## NiAgCuAl4 in Pm
AM05 results
remark: doubtful: it includes the strain energy of another functional's geometry
ΔH$_{f}$: -0.15 eV atom⁻¹

## Ta4Ni3PtSi4 in P-43m
PBEsol results
ΔH$_{f}$: -0.36 eV atom⁻¹

## Nb$_{2}$MoW$_{3}$Cr$_{2}$N$_{4}$ in I4mm, #107
SCAN+rVV10 results
remark: doubtful: it includes the strain energy of another functional's geometry
ΔH$_{f}$: -0.63 eV atom⁻¹

## barium platinum antimonide (BaPt$_{2}$Sb$_{2}$) in C2/m, #12
r2SCAN+rVV10+SOC results
remark: doubtful: it includes the strain energy of another functional's geometry
ΔH$_{f}$: -0.86 eV atom⁻¹